interstitial H in the Ti(0001) subsurface, 1.9 H nm⁻², minimum-energy site for 2.15 Å ≤ depth ≤ 4.3 Å | RPBE on rescaled rev-vdW-DF2 geometries (remark: magnetic, but relaxed without spin) | H solution energy relative to half a gas-phase H₂ molecule (negative if exothermic): -0.33 eV
boron interstitial in the subsurface region of PtSi(011) (Si-terminated), lattice parameters ordered b < a < c, 1.3 atoms nm⁻² B, minimum-energy site at most 2.37 Å deep | BEEF-vdW on rescaled rev-vdW-DF2 geometries (remark: the same calculation in rev-vdW-DF2 missed its lab check on pure metals; a host atom moved far off its site) | reaction energy ΔE for BH₃(g) → absorbed B + 3/2 H₂(g) (ΔE < 0 exothermic): 0.94 eV
subsurface interstitial P under the Si/Ti-terminated C54-TiSi2(131) surface, axes a < b < c, 1.4 P atoms/nm², most stable site up to 2.15 Å deep | rev-vdW-DF2 (remark: this method missed its lab check on pure metals; a host atom moved far off its site; metastable, as a structure with a displaced host atom lies over 1 eV lower) | reaction energy ΔE for PH₃(g) → absorbed P + 3/2 H₂(g) (ΔE < 0 exothermic): 1.92 eV | energy relative to adsorbed P: 3.71 eV
subsurface interstitial H under the Si-terminated hexagonal MoSi2(10-11) surface, 1.4 H atoms/nm², most stable site up to 2.15 Å deep | r2SCAN+rVV10 on rescaled rev-vdW-DF2 geometries (remark: the same calculation in rev-vdW-DF2 missed its lab check on pure metals) | H solution energy relative to half a gas-phase H₂ molecule (negative if exothermic): 0.64 eV | energy relative to adsorbed H: 1.19 eV
interstitial Cl in the W(100) subsurface, 1.2 Cl nm⁻², minimum-energy site for 2.15 Å ≤ depth ≤ 4.3 Å | RPBE on rescaled rev-vdW-DF2 geometries (remark: the same calculation in rev-vdW-DF2 missed its lab check on pure metals) | Cl absorption energy relative to gas-phase HCl − ½ H₂ (negative = exothermic): 8.76 eV | energy relative to adsorbed Cl: 10.73 eV
interstitial sulfur just below the Si/Ti-terminated (210) surface of TiSi, axes b < c < a, 1.0 S atoms/nm², most stable site 2.15 to 4.3 Å deep | r2SCAN+rVV10 on rescaled rev-vdW-DF2 geometries (remark: the same calculation in rev-vdW-DF2 missed its lab check on pure metals; metastable, as a structure with a displaced host atom lies over 1 eV lower) | energy change on absorbing S from H₂S(g) and releasing H₂(g) (negative if energetically favourable): 2.43 eV | energy relative to adsorbed S: 4.47 eV
interstitial carbon just below the Si/Ti-terminated (0001) surface of Ti₅Si₃, 2.1 C nm⁻², minimum-energy site for 2.15 Å ≤ depth ≤ 4.3 Å | BEEF-vdW on rescaled rev-vdW-DF2 geometries (remark: the same calculation in rev-vdW-DF2 missed its lab check on pure metals) | ΔE_abs of C vs. gas-phase CH₄ − 2 H₂ (negative = exothermic): -0.91 eV | energy relative to adsorbed C: -1.97 eV
interstitial P in the Mo(110) subsurface, 1.8 × 10¹⁴ P atoms/cm², most stable position down to a depth of 2.15 Å | BEEF-vdW on rescaled rev-vdW-DF2 geometries (remark: the same calculation in rev-vdW-DF2 missed its lab check on pure metals; metastable, as a structure with a displaced host atom lies over 1 eV lower) | reaction energy ΔE for PH₃(g) → absorbed P + 3/2 H₂(g) (ΔE < 0 exothermic): 3.96 eV | energy relative to adsorbed P: 6.30 eV
interstitial P in the Pt(111) subsurface, 2.1 P nm⁻², minimum-energy site for 2.15 Å ≤ depth ≤ 4.3 Å | BEEF-vdW on rescaled rev-vdW-DF2 geometries (remark: the same calculation in rev-vdW-DF2 missed its lab check on pure metals; a whole plane shifted sideways, so it may depend on the slab's size) | reaction energy ΔE for PH₃(g) → absorbed P + 3/2 H₂(g) (ΔE < 0 exothermic): -0.08 eV | energy relative to adsorbed P: 2.13 eV
subsurface interstitial O beneath the ferromagnetic Ni(100) surface, 1.8 O nm⁻², minimum-energy site for 2.15 Å ≤ depth ≤ 4.3 Å | rev-vdW-DF2 (remark: this method missed its lab check on pure metals) | energy change on absorbing O from H₂O(g) and releasing H₂(g) (negative if energetically favourable): 2.58 eV | energy relative to adsorbed O: 3.01 eV